Calculated properties

With PET-OMat-S (machine-learned potential), we obtain for Cu2ZnHfS4 (space group I-4) an average volume per atom of 20 Å3/atom.
Calculations on SrVSbO6 (space group P1) with r2SCAN0 yield a photon energy at which the absorption coefficient reaches 10 μm⁻¹ of 4.790 eV, an optical reflectivity at a wavelength of 589 nm of 10.76 %, a n at 589 nm of 1.976, an extinction coefficient κ (λ = 589 nm) of 0.000, a n at 193 nm of 2.056 and an extinction coefficient κ (λ = 193 nm) of 0.549.
With PET-OMat-S (machine-learned potential), we obtain for tetragonal ScZr4TiSi4 (space group P4/m) an enthalpy of formation of -0.8 eV/atom.
With PBEsol, we obtain for orthorhombic TiTa2NiSi4 (space group Pmm2) (at 1.5 GPa) a DOS near EF (about ±0.2 eV) of 0.656 states/eV per atom.
Calculations on orthorhombic In3GaAl2As6 (space group C222) with r2SCAN yield a mass per unit volume of 4.980 g/cc, an average nearest-neighbor distance of 2.514 Å, a lattice parameter a of 5.876 Å, a length of lattice vector b of 17.63 Å, a lattice constant c of 5.908 Å and a ⟨d⟩ from the As site to its 4 NNs of 2.551 Å.
Calculations on tetragonal VTa8 (space group I4/mmm) with PBEsol yield an average volume per atom of 17 Å3/atom.
With HSE06, we obtain for B20 PtAl an average volume per atom of 14 Å3/atom.
With r2SCAN, we obtain for orthorhombic RbNaAuBr4 (space group Pmmm) an enthalpy of formation of -1.2 eV/atom.
Calculations on tetragonal ScCu2O4 (space group I4_1/a) with v2-sregTM yield a theoretical band gap of 0.0 eV.
Calculations on CsPo (space group Pbam) (+1% biaxial strain in the (001) plane) with r2SCAN yield an average volume per atom of 49 Å3/atom.
Calculations on tetragonal CdCrSi4O10 (space group P4/ncc) with PBEsol yield a frequency of the lowest Γ-point optical mode (negative values denote imaginary frequencies) of 13.79 1/cm.
With SevenNet-l3i5 (machine-learned potential), we obtain for CrMo2C2 (space group R-3m) an average volume per atom of 11 Å3/atom.
Calculations on tetragonal Fe3PdNi12 (space group P4/mmm) with PBEsol yield a net magnetization of 1.0 μB per atom.
With PBEsol, we obtain for rhombohedral Mg2HgZnS4 (space group R3m) a lattice parameter a of 3.977 Å, a lattice constant c of 39.23 Å, a mass per unit volume of 4.106 g/cc and an average nearest-neighbor distance of 2.414 Å.
With HSE06, we obtain for MnP2 (space group P6/mmm) (remark: not the ground state) a net magnetization of 0.0 μB per atom.
With PBEsol, we obtain for trigonal NiRh2Ge3 (space group P-3m1) a theoretical band gap of 0.0 eV.